Simulation summary

Crystal; Symmetry; System; Theory; Remark; Result
Ba2MoN3; Cmce; -; r²SCAN; -; "ρ_calc 5.80 g/cm³; energy relative to competing phases 31 meV atom⁻¹; cohesive energy of the solid 5.00 eV/atom; total DOS at the Fermi energy 0.38 per eV per atom"
monoclinic indium selenide In2Se5; C2/m; -; QSGW with the vertex; -; "QP energy gap at the vertex-corrected QSGW level 1.70 eV; lowest direct QP bandgap (QSGW incl. vertex correction) 2.02 eV"
orthorhombic Hg4TeSe3; Pmn21; -; r2SCAN+rVV10; -; mean atomic volume 30.4 Å3/atom
Zr4TiN5; I4/m; (001) surface; r²SCAN; on (001), next to Zr; "DFT-r2SCAN reaction barrier for H2 dissociation from the adsorbed molecular precursor 0.55 eV; DFT-r2SCAN reaction barrier for H2 dissociation starting from the free molecule and clean surface 0.43 eV; r2SCAN final-state (FS) energy of H2 split into neighbouring adsorbates -0.33 eV; E_TS for H2 dissociation in r2SCAN 0.43 eV"